First-principles data

Within r2SCAN+rVV10, YScBrCl₂ (No. 12) is found to have a ΔE_f of -1.99 eV atom⁻¹.
Within DFT (PBE), BaZn2 (Imma) is found to have a ΔE_f of -0.20 eV atom⁻¹.
Within DFT (r2SCAN), Th₃SnC (No. 221) is found to have a ΔE_f of -0.45 eV atom⁻¹.
CsAu3 (R-3m) was studied in DFT (r2SCAN), where its ΔE_f equals -0.27 eV atom⁻¹.
ScAlCO (No. 166) was studied in DFT (PBEsol), where its ΔE_f equals -1.75 eV atom⁻¹.
Within r2SCAN+rVV10, BaAu2GeSe4 (I222) is found to have a ΔE_f of -0.77 eV atom⁻¹.
Zr₃Ir (No. 121) was studied in DFT (r2SCAN), where its ΔE_f equals -0.57 eV atom⁻¹.
Within hybrid DFT (HSE06), Ca4GeS5 (Imm2) is found to have a ΔE_f of -1.88 eV atom⁻¹.